{"formula": "formation of the CO⁺/CoCl⁻ ion pair in electron collisions with free CoCl(CO) molecules", "xc": "B2GP-PLYP-D3(BJ)//ωB97X-D3(BJ)", "remark": "not checked against measurements", "0 K thermochemical threshold energy [eV]": 14.99}
{"formula": "Σ13 CSL boundary in fcc Al (symmetric tilt, (431) plane, [-111] axis)", "xc": "PBEsol + Landauer transport", "remark": "the same calculation in r2SCAN missed its lab check", "Sharvin-corrected specific resistance [fΩ m²]": 0.326, "electron reflection coefficient R (mean) [%]": 32.3, "ballistic Landauer conductance per unit area [×10¹⁵ S/m²]": 0.9927}
{"formula": "the reaction cyclo[CH(O)CHCHCHCHCH]* → CHCHCHCHCHCHO* on Rh(111)", "xc": "rev-vdW-DF2", "transition-state C–C bond length for the bond being broken [angstrom]": 1.98, "imaginary frequency of the transition state (magnitude, rigid slab) [1/cm]": 421, "total net Bader charge of the adsorbed species in the TS geometry [e]": -0.58, "ZPE correction to Ea,fwd [eV]": -0.10}
{"formula": "amorphous oxide of In and Zn in the atomic ratio 1:3", "case": "O atom (bonded to 4 Zn; 2.65 Å from the defect) at an O vacancy holding one H (charge -1; as H on metal; the missing O was bonded to 1 In and 3 Zn; nearest metals Zn at 1.5 Å, Zn at 1.7 Å, Zn at 1.8 Å, Zn at 2.6 Å and Zn at 2.9 Å)", "xc": "r²SCAN", "remark": "such values missed their lab check; a learned potential made the glass; metals trap two of the electrons, and in HSE06 such forms are almost never as stable as charge +1", "C_Q (e²qQ/h) of ¹⁷O [MHz]": 4.06, "electric-field-gradient (EFG) asymmetry η": 0.41}
{"formula": "one N atom replacing one O atom in amorphous In-Ga-Zn oxide (In:Ga:Zn atomic ratio 2:3:1)", "case": "O site, originally CN = 3 with r(O–Ga) = 1.84, 1.87 Å and r(O–In) = 2.07 Å", "xc": "r²SCAN", "remark": "a learned potential made the glass; not checked against measurements, and a related check on crystals missed; one site in one model", "O vacancy filling energy relative to ½N2 (q = 0 empty, q = -1 filled, EF at the CBM, negative if exothermic) [eV]": 0.51, "O vacancy filling energy relative to ½N2 (q = +2 empty, q = -1 filled, EF at the CBM, negative if exothermic) [eV]": -0.58}
{"formula": "amorphous 3:2:1 indium-gallium-zinc oxide", "case": "O atom (bonded to 2 In and 1 Ga; 3.01 Å from the defect) at interstitial H (charge +1; as a hydroxyl; nearest metals Ga at 2.4 Å, Ga at 2.7 Å, In at 2.8 Å, Ga at 3.1 Å and Ga at 3.4 Å)", "xc": "r²SCAN", "remark": "such values missed their lab check; a learned potential made the glass", "C_Q (e²qQ/h) of ¹⁷O [MHz]": 5.22, "electric-field-gradient (EFG) asymmetry η": 0.76}
{"formula": "rutile-structured TiO2", "case": "(100) film at +1% biaxial strain, space group Pnn2, the ideal rutile cell's axes, single domain at 0 K and fixed strain", "xc": "GGA-PBEsol", "remark": "the same calculation in r2SCAN+rVV10 missed its lab check; functionals disagree on whether it's polar; the cell is polar, so this may be a frozen ferroelectric's response; undoped rutile TiO2 comes out much too soft", "mean static relative permittivity": 346, "out-of-plane ε(0)": 259, "zero-frequency relative permittivity along a": 259, "b-axis static dielectric constant": 385, "static εr along c": 394}
{"formula": "gas-phase Ti(O)H2 fragmenting into TiH2 and atomic oxygen", "xc": "CCSD(T)//ωB97X-D3(BJ)", "remark": "not checked against measurements; some of this molecule's thresholds have a large triples correction", "bond cleavage energy at 0 K [eV]": 7.30}
{"formula": "wurtzite CoO(0001) with 5.7 bridging OH per nm² (a model of native cobalt oxide)", "case": "reaction C6H6N* + H2O → aniline + OH* at a full inhibitor layer of aniline (bound by aniline + OH* → C6H6N* + H2O; 3.6 per nm²), slab cell with a surface area of 1.40 nm²", "xc": "r2SCAN+rVV10", "product-state length of the newly formed O–Co bond [angstrom]": 2.03}
{"formula": "Si(001)-supported HfO2/SiO2 containing La dopants", "case": "O atom (bonded to 2 Si at 1.64 to 1.71 Å and 1 La at 2.67 Å; at the SiO2/HfO2 interface nearest the channel's upper face) in a stack", "xc": "PBEsol ΔSCF on HSE06 geometries", "remark": "atoms' shifts narrowly missed their lab check; one small model of the interface", "O 1s XPS chemical shift referenced to the mean line in the interior of the amorphous SiO2 above the channel [eV]": 0.07, "ΔE_init(O 1s) relative to the mean binding energy inside the a-SiO2 on the channel's upper face [eV]": 0.34, "final-state term of ΔBE(O 1s) vs. avg. BE inside a-SiO2 on the channel's top side [eV]": -0.27}
{"formula": "clean Mo(110) surface", "case": "reaction MoO2Cl2 → MoOCl2* + O* at a full inhibitor layer of N,N-dimethylaniline (bound by PhNMe2 → C8H10N* + ½ H2; 2.0 per nm²), slab cell with a surface area of 1.54 nm²", "xc": "r2SCAN+rVV10", "remark": "an unconfirmed saddle", "shorter reacting Mo-O distance at the transition state [angstrom]": 1.99, "transition-state Mo-O distance of the reacting pairs, longer of the two [angstrom]": 3.20}
{"formula": "an isolated pair of neutral Fe and Ni atoms", "case": "lowest electronic state found, relative to the separate atoms", "xc": "scalar-relativistic PBE0", "remark": "not checked against measurements", "interaction energy ΔE_int at 2 Å [eV]": -0.936}
{"formula": "amorphous Ga-Zn oxide (Ga:Zn = 1:1)", "case": "Ga atom (bonded to 4 O; 2.59 Å from the defect) at interstitial H (charge -1; as H on metal; nearest metals Zn at 1.6 Å, Ga at 2.6 Å, Zn at 2.6 Å, Zn at 3.0 Å and Ga at 3.1 Å)", "xc": "LAK on r2SCAN geometries", "remark": "such values missed their lab check; a learned potential made the glass; usually not the lowest form at this charge; the sign means little, as η is near 1", "⁷¹Ga QCC (C_Q) [MHz]": -10.6}
{"formula": "the aqueous cleavage of the V-O bond of VO(OH)2-OVO(OH)2 (a cluster model of V2O5) by acid hydrolysis with H3O⁺", "case": "3 further explicit waters, etchant at 1 mol/L, hydrolysis", "xc": "r2SCAN-D4/SMD//B3LYP-D4", "remark": "this method missed its lab check; probably too high, as the hydronium must stay beside the bond; the metal has fewer neighbors than in many solids, so may react far more easily than its film; the metal may hold too few waters; ωB97M-V's barriers on metals are below measured ones; forms with a further bridge, which can be much lower, were left out", "Gibbs energy of activation at 25 °C taken as the largest increase from the reactants or any preceding minimum [kJ/mol]": 73.4, "log₁₀(k_TST/s⁻¹) per bond (25 °C, [etchant] = 1 M)": -0.1}
{"formula": "Kr–Hg pair (neutral atoms, isolated)", "case": "lowest-energy state found, with respect to the isolated atoms", "xc": "scalar-relativistic r2SCAN", "remark": "not checked against measurements", "interaction energy ΔE_int at 0.35 Å [eV]": 9832.7, "interaction energy ΔE_int at 0.4 Å [eV]": 6790.4, "interaction energy ΔE_int at 0.45 Å [eV]": 4787.6, "interaction energy ΔE_int at 0.5 Å [eV]": 3406.6, "interaction energy ΔE_int at 0.6 Å [eV]": 1831.6, "interaction energy ΔE_int at 0.7 Å [eV]": 1068.5}
{"formula": "the gas-phase dissociation Ge2H4 → GeH2 + GeH2", "case": "parent molecule: digermene", "xc": "r2SCAN-D4//ωB97X-D3(BJ)", "remark": "not checked against measurements", "bond cleavage energy at 0 K [eV]": 2.12}